Computed values

compound & space group & case & functional & remark & result \\
\hline
Zn(C2H5)2* + MoO2I2* → Zn(C2H5)2I* + MoO2I* on Mo(110) & - & - & harmonic transition-state theory on RPBE//rev-vdW-DF2 & only an estimate, as no saddle converged; a reactant or product has no intact minimum & common logarithm of the rate constant of the forward reaction in s⁻¹ per site, at 200 °C and unit coverages -2.3; common logarithm of the rate constant of the forward reaction in s⁻¹ per site, at 300 °C and unit coverages 0.2; common logarithm of the rate constant of the forward reaction in s⁻¹ per site, at 400 °C and unit coverages 1.9 \\
α-cristobalite SiO2(101) with 2.4 OSiMe3 and 2.4 OH per nm² & - & reaction O-H* + HfCl4 → O-HfCl3* + HCl (first ligand exchange), 1.63 nm² surface cell & r2SCAN+rVV10 & - & R(H-Cl) in the transition-state geometry, new bond 1.41 angstrom; R(Hf-O) in the transition-state geometry, new bond 2.05 angstrom; d(O–H) at the TS (bond cleaved) 1.46 angstrom; d(Hf–Cl) at the TS (bond cleaved) 2.64 angstrom; lower bound on the magnitude of the imaginary frequency at the transition state 429 cm-1 \\
InGaZnO4 (amorphous, quench rate = 3 K/ps) & - & mean spectrum of 8 random O atoms, melt-quench model no. 4, without defects, 1 eV smearing, energy calibration from the experimental ZnO peak position & r2SCAN with half a core hole & such values missed their lab check; a learned potential made the glass & X-ray absorption onset E_onset at the O K edge (0.25 Mb criterion) 532.13 eV; centre of gravity of the oxygen K-edge X-ray absorption spectrum over 528–548 eV 538.88 eV; O K-edge absorption peak energy (single peak) 536.7 eV \\
clean Ru(0001) & - & reaction Ru(EtCp)(NC4H4) → Ru(EtCp)* + NC4H4* (Ru(EtCp)(NC4H4) = (ethylcyclopentadienyl)(pyrrolyl)ruthenium), 1.01 nm² supercell & rev-vdW-DF2//r2SCAN+rVV10 & r2SCAN+rVV10 missed its lab check on barriers; a higher saddle may lie on the way; crowded by its periodic images; the adsorbed molecule has a nearly broken bond & reaction barrier from the adsorbed state 0.77 eV \\
SiH3(NMe2) adsorbed on Si(100)-(2×1), with one NH2 and one H on each dimer, and every NH2 on the same side of the row & - & coverage 0.85 per nm², intact & ωB97M-V//r2SCAN+rVV10 & not checked against measurements & binding energy to the surface (negative if bound) -0.45 eV \\
M-phase (P21/c) HfO2 (100) film with 6 layers of metal ions and vacuum on both sides & - & NH substituted for O on both faces, 2 per face per 27 Å² cell & r2SCAN+rVV10 & not checked against measurements & effective coordination number in cation layer 1 from the surface, averaged over both faces 5.7; effective coordination number in cation layer 2 from the surface, averaged over both faces 6.5; effective coordination number in cation layer 3 from the surface, averaged over both faces 6.8 \\
gas-phase dissociation RhCp(CO)(PH3) → Rh(CO)(PH3) + Cp & - & - & r2SCAN-D4//ωB97X-D3(BJ) & not checked against measurements & energy required to break the bond at T = 0 K 3.66 eV \\
Si2N2O & Cmc21 & vacancy of O, net spin 0 μB at charge +2 and 1 μB at charge +1 & r2SCAN + one-dimensional multiphonon theory with HSE06 coupling & one charge is never the lowest (negative U); from an extrapolated curve; other routes probably dominate; such values missed their lab check badly, and real capture can be far faster & electron capture cross-section σn at 300 K via direct multiphonon emission, defect charge q = +2 before capture 1.9e-19 cm² \\